* amorphous hydrogenated silicon with 10 at.% hydrogen content (simulated as H12Si108), reaction Si-H + H2 → Si-H + H2 of one molecule with one Si-H bond, at one 1.49 Å bond picked as typical, with the attacked Si bonded to 1 H and 3 Si, and the leaving H to 1 Si: transition-state theory on r²SCAN+rVV10 (remark: not checked against measurements; a learned potential made the glass; other bonds change too; some cells of the glass have a lower form; may be several orders of magnitude too high; no tunnelling or back reaction) log10 of the rate per bond in s⁻¹ (in equilibrium with the gas at 1 bar, 25 °C) -35.3